At the DFT-LDA level, CaGeS₂O₈ (R3̄m) shows an E_form of -1.96 eV/atom.